Calculated properties

| Compound | Space group | System | Method | Remark | DOS within ~0.2 eV of EF [states/eV per atom] |
|---|---|---|---|---|---|
| tetragonal potassium lanthanum hafnium selenide KLaHf2Se6 | P4/mmm | using the KLaRu2Se6 cell parameters | BLYP | doubtful | 0.036 |